TaPtCu (space group P6̄m2, #187); r2SCAN; reflectivity for light of wavelength 450 nm: 54 %; reflectivity for light of wavelength 550 nm: 52 %; reflectivity for light of wavelength 633 nm: 48 %; reflectivity for light of wavelength 650 nm: 48 %
Pr₂Ga (space group Pnma, #62); r2SCAN; reflectivity for light of wavelength 450 nm: 57 %; reflectivity for light of wavelength 550 nm: 57 %; reflectivity for light of wavelength 633 nm: 56 %; reflectivity for light of wavelength 650 nm: 56 %
LaAgAs (space group P6₃/mmc, #194); r2SCAN; reflectivity for light of wavelength 450 nm: 42 %; reflectivity for light of wavelength 550 nm: 45 %; reflectivity for light of wavelength 633 nm: 38 %; reflectivity for light of wavelength 650 nm: 37 %
Ba₃AgAu₃ (space group Imm2, #44); r2SCAN; reflectivity for light of wavelength 450 nm: 44 %; reflectivity for light of wavelength 550 nm: 49 %; reflectivity for light of wavelength 633 nm: 50 %; reflectivity for light of wavelength 650 nm: 51 %
Hf₃Ni₇As₄ (space group C2/m, #12); r2SCAN; reflectivity for light of wavelength 450 nm: 46 %; reflectivity for light of wavelength 550 nm: 48 %; reflectivity for light of wavelength 633 nm: 51 %; reflectivity for light of wavelength 650 nm: 52 %
Sc₂Zr₃Zn₂ (space group R3m, #160); r2SCAN; reflectivity for light of wavelength 450 nm: 56 %; reflectivity for light of wavelength 550 nm: 61 %; reflectivity for light of wavelength 633 nm: 58 %; reflectivity for light of wavelength 650 nm: 58 %
Ba₂AgAl₄Ge₃ (space group P4̄m2, #115); r2SCAN; reflectivity for light of wavelength 450 nm: 54 %; reflectivity for light of wavelength 550 nm: 56 %; reflectivity for light of wavelength 633 nm: 51 %; reflectivity for light of wavelength 650 nm: 51 %
NaEuPd₄ (space group F4̄3m, #216); r2SCAN; reflectivity for light of wavelength 450 nm: 54 %; reflectivity for light of wavelength 550 nm: 58 %; reflectivity for light of wavelength 633 nm: 57 %; reflectivity for light of wavelength 650 nm: 57 %
SrZn₂Al (space group Pnma, #62); r2SCAN; reflectivity for light of wavelength 450 nm: 56 %; reflectivity for light of wavelength 550 nm: 55 %; reflectivity for light of wavelength 633 nm: 56 %; reflectivity for light of wavelength 650 nm: 55 %
rock-salt NbC (space group Fm-3m); r2SCAN; reflectivity for light of wavelength 450 nm: 33 %; reflectivity for light of wavelength 550 nm: 43 %; reflectivity for light of wavelength 633 nm: 47 %; reflectivity for light of wavelength 650 nm: 49 %
Sn₂AsSe (space group I4₁/amd, #141); r²SCAN+rVV10; reflectivity for light of wavelength 450 nm: 68 %; reflectivity for light of wavelength 550 nm: 66 %; reflectivity for light of wavelength 633 nm: 61 %; reflectivity for light of wavelength 650 nm: 61 %
Ti₂PdP₂ (space group P6₃/mmc, #194); r2SCAN; reflectivity for light of wavelength 450 nm: 48 %; reflectivity for light of wavelength 550 nm: 47 %; reflectivity for light of wavelength 633 nm: 52 %; reflectivity for light of wavelength 650 nm: 53 %
Fe₂Pt₃Zn (space group P4/mmm, #123); r2SCAN; reflectivity for light of wavelength 450 nm: 55 %; reflectivity for light of wavelength 550 nm: 59 %; reflectivity for light of wavelength 633 nm: 59 %; reflectivity for light of wavelength 650 nm: 58 %
Sc6As5S (space group C2/m); r2SCAN; reflectivity for light of wavelength 450 nm: 39 %; reflectivity for light of wavelength 550 nm: 40 %; reflectivity for light of wavelength 633 nm: 39 %; reflectivity for light of wavelength 650 nm: 38 %
Mg₈AuZn₂ (space group C2/m, #12); r2SCAN; reflectivity for light of wavelength 450 nm: 82 %; reflectivity for light of wavelength 550 nm: 82 %; reflectivity for light of wavelength 633 nm: 81 %; reflectivity for light of wavelength 650 nm: 81 %
Ti₂Ni₂Ga (space group Immm, #71); r2SCAN; reflectivity for light of wavelength 450 nm: 52 %; reflectivity for light of wavelength 550 nm: 52 %; reflectivity for light of wavelength 633 nm: 54 %; reflectivity for light of wavelength 650 nm: 55 %
Ca2Zn3Al5 (space group Ibam); r2SCAN; reflectivity for light of wavelength 450 nm: 58 %; reflectivity for light of wavelength 550 nm: 56 %; reflectivity for light of wavelength 633 nm: 56 %; reflectivity for light of wavelength 650 nm: 56 %
YPt₄Au₈ (space group I4/mmm, #139); r2SCAN; reflectivity for light of wavelength 450 nm: 54 %; reflectivity for light of wavelength 550 nm: 55 %; reflectivity for light of wavelength 633 nm: 57 %; reflectivity for light of wavelength 650 nm: 58 %
In₂Sn₇ (space group P3̄1m, #162); r2SCAN; reflectivity for light of wavelength 450 nm: 85 %; reflectivity for light of wavelength 550 nm: 86 %; reflectivity for light of wavelength 633 nm: 85 %; reflectivity for light of wavelength 650 nm: 84 %
NbIr3Al2 (space group P4/mmm); r2SCAN; reflectivity for light of wavelength 450 nm: 48 %; reflectivity for light of wavelength 550 nm: 51 %; reflectivity for light of wavelength 633 nm: 48 %; reflectivity for light of wavelength 650 nm: 48 %
Nb₂Ru₅GeB₂ (space group P4/mbm, #127); r2SCAN; reflectivity for light of wavelength 450 nm: 52 %; reflectivity for light of wavelength 550 nm: 56 %; reflectivity for light of wavelength 633 nm: 54 %; reflectivity for light of wavelength 650 nm: 55 %
MgMn₂Pd₅ (space group I4/mmm, #139); r2SCAN; reflectivity for light of wavelength 450 nm: 62 %; reflectivity for light of wavelength 550 nm: 63 %; reflectivity for light of wavelength 633 nm: 62 %; reflectivity for light of wavelength 650 nm: 63 %
Er4Rh7Sb6 (space group Im-3m); r2SCAN; reflectivity for light of wavelength 450 nm: 43 %; reflectivity for light of wavelength 550 nm: 51 %; reflectivity for light of wavelength 633 nm: 54 %; reflectivity for light of wavelength 650 nm: 54 %
Zr5Sb3S (space group P63/mcm); r2SCAN; reflectivity for light of wavelength 450 nm: 43 %; reflectivity for light of wavelength 550 nm: 52 %; reflectivity for light of wavelength 633 nm: 58 %; reflectivity for light of wavelength 650 nm: 59 %
BaSr₂LaSe₄ (space group P2/m, #10); r²SCAN+rVV10; reflectivity for light of wavelength 450 nm: 15 %; reflectivity for light of wavelength 550 nm: 11 %; reflectivity for light of wavelength 633 nm: 8 %; reflectivity for light of wavelength 650 nm: 7 %
La2AgSn8 (space group P4/mmm); r2SCAN; reflectivity for light of wavelength 450 nm: 66 %; reflectivity for light of wavelength 550 nm: 72 %; reflectivity for light of wavelength 633 nm: 76 %; reflectivity for light of wavelength 650 nm: 76 %
Ba₂CuZn₃Ge₄ (space group P4̄m2, #115); r2SCAN; reflectivity for light of wavelength 450 nm: 52 %; reflectivity for light of wavelength 550 nm: 46 %; reflectivity for light of wavelength 633 nm: 45 %; reflectivity for light of wavelength 650 nm: 44 %
In7Bi (space group Fm-3m); r2SCAN; reflectivity for light of wavelength 450 nm: 84 %; reflectivity for light of wavelength 550 nm: 87 %; reflectivity for light of wavelength 633 nm: 85 %; reflectivity for light of wavelength 650 nm: 85 %
Li₄TaO₅ (space group I4/m, #87); r2SCAN; reflectivity for light of wavelength 450 nm: 6 %; reflectivity for light of wavelength 550 nm: 4 %; reflectivity for light of wavelength 633 nm: 9 %; reflectivity for light of wavelength 650 nm: 12 %
Ba₃Rh₄Ga₄ (space group I4̄3m, #217); r2SCAN; reflectivity for light of wavelength 450 nm: 48 %; reflectivity for light of wavelength 550 nm: 41 %; reflectivity for light of wavelength 633 nm: 55 %; reflectivity for light of wavelength 650 nm: 57 %
Pd₃Au₂Al₄ (space group C2/m, #12); r2SCAN; reflectivity for light of wavelength 450 nm: 47 %; reflectivity for light of wavelength 550 nm: 42 %; reflectivity for light of wavelength 633 nm: 55 %; reflectivity for light of wavelength 650 nm: 62 %
Ca₃Au₄In₂Ga₂ (space group P3̄m1, #164); r2SCAN; reflectivity for light of wavelength 450 nm: 62 %; reflectivity for light of wavelength 550 nm: 58 %; reflectivity for light of wavelength 633 nm: 53 %; reflectivity for light of wavelength 650 nm: 54 %